formula & symmetry & system & method & remark & result \\
\hline
LaGe$_{2}$ (lanthanum digermanide) & Cmcm & - & r2SCAN & - & formation energy -0.64 eV/atom \\
BaCu$_{2}$Ge & Pmmn & (001) face & RPBE & - & H adsorption energy (RPBE) -0.48 eV; S adsorption energy (RPBE) -2.26 eV; ΔE_H* − ΔE_S* (RPBE) 1.78 eV \\
K$_{2}$S$_{2}$Sn & P2$_{1}$/c & - & r²SCAN+rVV10 & - & ρ 2.83 g/cc; formation energy with respect to competing phases 60 meV atom⁻¹; atomization energy per atom 3.37 eV/atom \\
BaGe$_{2}$Ru$_{2}$ & Fddd & - & r2SCAN & - & cell volume per atom 21.6 Å^3/atom \\
orthorhombic barium terbium nickel oxide BaTb2NiO5 & #71 & - & r²SCAN+U & 4f levels left out & computed E$_{g}$^dir 2.91 eV; computed E$_{g}$^SOC 2.67 eV \\
Al$_{2}$Mo & Fddd & (311) face & r2SCAN & - & specific surface energy 1.92 J m⁻² \\
K$_{3}$SbSe$_{4}$ (potassium tetraselenoantimonate) & R3c & - & G0W0 with spin-orbit coupling & - & computed E$_{g}$ 3.24 eV \\
In$_{2}$O$_{7}$V$_{2}$ & P$\bar{1}$ & - & r²SCAN+U & - & ρ 5.01 g/cc \\